## amorphous In-Ga-Zn oxide (In:Ga:Zn = 1:2:1), Ga atom (bonded to 6 O; to 5 O without the defect; 3.85 Å from the defect) at interstitial H (charge -1; as H on metal; nearest metals Ga at 1.6 Å, Zn at 2.1 Å, In at 2.8 Å, Zn at 3.0 Å and Zn at 3.2 Å)
LAK on r²SCAN geometries results
remark: such values missed their lab check; a learned potential made the glass; usually not the lowest form at this charge
⁷¹Ga NMR quadrupolar coupling parameter C_Q: -12.1 MHz

## rock-salt magnesia, Hf_Mg defect, charge +1, spin 1/2, about D4h symmetry, nucleus: Mg with 6 O at 2.08 to 2.14 Å, 3.02 Å from the atom with the most spin, mean of 4 alike
r²SCAN on HSE06 geometries results
remark: the isotropic part lacks core polarization
isotropic hyperfine constant a(²⁵Mg): 0.63 MHz
anisotropic ²⁵Mg hyperfine coupling constant b (A∥ = a + 2b): -0.17 MHz

## diffusion of the pair of substitutional B and a vacancy on Si sites along the (101) twin boundary in C54 TiSi2, with a the shortest axis and c the longest
RPBE results
remark: not checked against measurements
diffusion barrier along [010]: 1.77 eV
diffusion barrier along [1̄01]: 1.48 eV
lowest activation energy for migration along the boundary minus that in the bulk: 0.61 eV
migration barrier in the easiest direction minus the bulk's, plus the segregation energy: -0.76 eV

## monoclinic zirconium oxide, Ti_Zr–Ca_Zr pair, charge -1, spin 1/2, about C1 symmetry, nucleus: O with 3 Zr at 2.05 to 2.18 Å, 2.76 Å from the atom with the most spin
DFT-HSE06 results
remark: this charge is never the stable one
¹⁷O isotropic hyperfine coupling constant: -2.55 MHz
¹⁷O dipolar hyperfine coupling T (A∥ = a_iso + 2T): -2.97 MHz
eQV_zz/h at the ¹⁷O nucleus: -0.64 MHz
η_EFG: 0.63
Voronoi atomic spin population ρ: 0.016 electrons
p-orbital spin population in the atom's PAW sphere: 0.014 electrons

## ZrO₂, tetragonal, S.G. P42/nmc, cation sites 6.25% Ge and 6.25% Ce, stress-free, Zr₂₈Ge₂Ce₂O₆₄ SQS supercell, one configuration
DFT-r2SCAN results
remark: not checked against measurements
short lattice constant of the pseudocubic cell: 5.113 Å
intermediate-length cell edge in the pseudocubic setting: 5.148 Å
longest pseudocubic lattice parameter: 5.150 Å

## hexagonal boron nitride, Mg_B–B_N pair, at the measured lattice, charge +2, spin 1/2, about Cs symmetry, nucleus: N with 4 B at 1.53 to 1.62 Å, 1.62 Å from the atom with the most spin
DFT-HSE06 results
isotropic hyperfine parameter A_iso of ¹⁴N: 9.89 MHz
axial part b of the ¹⁴N hyperfine interaction (A∥ = a_iso + 2b): 1.65 MHz
¹⁴N quadrupole coupling constant e²qQ/h: 0.96 MHz
η_EFG: 0.11
Voronoi atomic spin population ρ: 0.028 electrons
s-orbital spin population in the atom's PAW sphere: 0.003 electrons

## reaction HfCpCl3* + SiCl3* → HfCpCl2* + SiCl4* on Si-terminated HfSi(210) (axes b < c < a)
optB88-vdW//rev-vdW-DF2 results
remark: the same calculation in rev-vdW-DF2 missed its lab check; the top lies below the separated reactants or products
ETS − EIS, with the reactants adsorbed separately as the initial state: 1.38 eV

## the reaction Zr(MeCp)2* → Zr(MeCp)* + (MeCp)* on Si-terminated ZrSi2(021) (axes c < a < b)
r²SCAN+rVV10//rev-vdW-DF2 results
remark: the same calculation in rev-vdW-DF2 missed its lab check; DFT didn't follow the whole path
transition-state energy relative to the adsorbed reactant: 1.22 eV

## In-Ga-Zn oxide (amorphous, 1:1:4 metal atomic ratio), Zn atom (bonded to 4 O at 1.96 to 2.10 Å), no defects, quench #5
HSE06 on r²SCAN geometries results
remark: such values missed their lab check; a learned potential made the glass
⁶⁷Zn C_Q: 23.5 MHz

## distorted cubic TaN(100) without adsorbates, surface Ta atom (bonded to 5 N, and to S of the adsorbate; 0.1 Å below the adsorbate-free surface's top heavy atom) beside reacted SF4 (split into S (on Ta) and 4 × F (on Ta)), θ = 0.65 nm⁻²
r²SCAN ΔSCF on r²SCAN+rVV10 geometries results
remark: its lab check passed, but had no case like this; the thin slab distorts; the surface is metastable, as it has a lower form; the slab is probably too thin, so it may be 0.4 eV off; other products may be lower
ΔBE(Ta 4f7/2) vs. the substrate peak: 0.49 eV
initial-state component of the Ta 4f7/2 binding energy shift with respect to the substrate line: -0.03 eV
core-hole screening contribution to the Ta 4f7/2 BE shift relative to the substrate signal: 0.52 eV

## an O vacancy with added 2 F near the interface of amorphous SiO2 on β-Ga2O3(-201), 1.0 Å into the β-Ga2O3 from interface 1
HISS results
remark: one site in one model; shallow levels aren't counted
stable charge across the gap of β-Ga2O3: 0.00 e

## orthorhombic antipolar HfO₂ (space group No. 61, Pbca) containing yttrium on 6.25% and molybdenum on 3.12% of its cation sites, stress-free, Hf₂₉Y₂MoO₆₄ SQS supercell, one configuration
r²SCAN+rVV10 results
ECN(Y): 6.8
mean Y bond length: 2.262 Å
ECN(Hf): 6.8
mean Hf bond length: 2.133 Å
ECN(Mo): 6.4
mean Mo bond length: 1.977 Å

## rutile SnO2 (space group P42/mnm), Nb on Sn's site next to a vacancy of Sn, charge -2, spin 1/2, about C1 symmetry, nucleus: Sn with 6 O at 2.02 to 2.07 Å, 2.06 Å from the atom with the most spin
r²SCAN on HSE06 geometries results
remark: the isotropic part lacks core polarization
¹¹⁹Sn isotropic hyperfine parameter: 262 MHz
axial component b of the tin-119 hyperfine tensor (A∥ = A_iso + 2b): 5.45 MHz

## gaseous ZnEt(nPr), name: ethyl(propyl)zinc
G0W0@ωB97X-D3(BJ)//ωB97X-D3(BJ) results
remark: not checked against measurements
electron binding energy of occupied level 2, numbered downward from the highest with degenerate levels taken together: 10.6 eV
electron binding energy of occupied level 3, numbered downward from the highest with degenerate levels taken together: 11.9 eV
electron binding energy of occupied level 4, numbered downward from the highest with degenerate levels taken together: 11.9 eV
electron binding energy of occupied level 5, numbered downward from the highest with degenerate levels taken together: 12.2 eV
electron binding energy of occupied level 6, numbered downward from the highest with degenerate levels taken together: 12.7 eV
electron binding energy of occupied level 7, numbered downward from the highest with degenerate levels taken together: 13.6 eV

## (111) face of bare gold, ordered monolayer of the phosphonic acid C12H24F3O3P (R-PO(OH)2 → RPO3H* + ½ H2, R = 12,12,12-trifluorododecyl), molecules packed at 3.92 per nm², 2 to a cell
optB88-vdW on rev-vdW-DF2 geometries results
remark: this kind of calculation missed its lab check; such changes were mostly too negative; noisy by about 0.05 eV; without the herringbone reconstruction
Φ_coated − Φ_uncoated: 0.53 eV

## bare GaSb(110), recoil ejection of Ga from the surface, kick along the outward normal to the Ga atom, which has 3 Ga-Sb bonds to the surface and lies 0.77 Å below the highest atom, 1.58 nm² cell at 0 K, one trajectory after a recoil of 5.505 eV
r²SCAN molecular dynamics results
force pulling the Ga atom back toward the surface at 121.84 fs: 0.88 eV/Å
force pulling the Ga atom back toward the surface at 143.61 fs: 0.82 eV/Å
force pulling the Ga atom back toward the surface at 173.87 fs: 0.41 eV/Å
force pulling the Ga atom back toward the surface at 208.25 fs: 0.23 eV/Å